First-principles data

Calculations on C2H4 adsorbed on Rh(111) precovered with 4.0 C per nm² (1.01 nm² cell) with r²SCAN+rVV10//rev-vdW-DF2 (remark: the same calculation in rev-vdW-DF2 missed its lab check on clean surfaces; the slab's lower magnetic state isn't used) yield an E_ads (negative if bound) of -1.31 eV and a weakening of adsorption relative to the clean surface (positive if weaker) of 0.19 eV.

Calculations on the gas-phase reaction Rh(allyl)(CO)2 + H2 → RhH(CO)2 + propene with ωB97M(2)//PBE0-D3(BJ) (remark: not checked against measurements) yield an enthalpy of reaction at 298 K of 124.0 kJ mol⁻¹.

With ωB97M-V//ωB97X-D3(BJ), we obtain for the gas-phase dissociative electron attachment e⁻ + Ru(dmbd)(CO) → Ru(CO)⁻ + dmbd (dmbd: 2,3-dimethylbutadiene) (remark: not checked against measurements) an E_th (thermochemical, 0 K) of 1.61 eV.

Calculations on a rutile (001) TiO2/SnO2 SL (1 and 3 cation planes in turn, stress-free, space group Cmmm, the ideal rutile cell's axes a ≤ b) with PBEsol on r²SCAN+rVV10 geometries (remark: this method missed its lab check) yield an optical dielectric constant along the a axis of 4.97, a high-frequency relative permittivity ε_∞ in the b direction of 4.97 and a high-frequency dielectric constant along c of 5.58.